DFT results

DFT (PBEsol) gives RuAg<sub>2</sub>Cu<sub>3</sub> (P3m1) (ε<sub>biax</sub> = +1.2% in the (0001) plane) a lattice constant a of 2.711 Å, a lattice constant c of 13.04 Å, a density of 10.16 g/cm³, a mean distance to the nearest neighbour of 2.598 Å, a shortest distance from Ag to its first shell of neighbours of 2.706 Å and a longest distance from Ag to its first shell of neighbours of 2.846 Å.